Q: What does r2SCAN+rVV10 give for LuPdAl in P-62m?
A: The average volume per atom is 18.7 Å³/atom.

Task: estimate the PBEsol result for Y2Ga6As3N5 in Amm2.
Answer: electronic DOS in a window of about ±0.4 eV centered on the Fermi energy 0.052 states/eV per atom

Q: What does PET-OMAD-S (machine-learned potential) give for silicon substituting for gallium in Au2Ga2Sn in P63/mmc (1 of 12 replaced)?
A: The energy of substitution is 0.46 eV.

Q: What does HSE06 give for WV2O5N in Cmm2 (closely spaced dopants) (remark: doubtful: it includes the strain energy of another functional's geometry)?
A: The E_int of the pair (< 0 for attraction) is 0.079 eV.

Task: estimate the r2SCAN result for a ScCu4P2(11-20) slab in R-3m (slab thickness = 5.9 Å).
Answer: electronic DOS in a window of about ±0.2 eV centered on the Fermi energy 0.419 states/eV per atom

Q: What does HSE06 give for a Sr2Sn2Bi(110) slab in Cmmm (slab thickness = 4.4 Å)?
A: The electronic DOS in a window of about ±0.2 eV centered on the Fermi energy is 0.951 states/eV per atom.

Task: estimate the PET-OMat-S (machine-learned potential) result for a neutral chromium vacancy in Nb2Cr3Si in P63/mmc (36-atom supercell, referenced to the pure elements).
Answer: defect formation enthalpy ΔHf 2.71 eV

Task: estimate the HISS result for a VPtGa(100) slab in I4mm (slab thickness = 9.7 Å) (remark: doubtful: it includes the strain energy of another functional's geometry).
Answer: surface energy 2.09 J/m²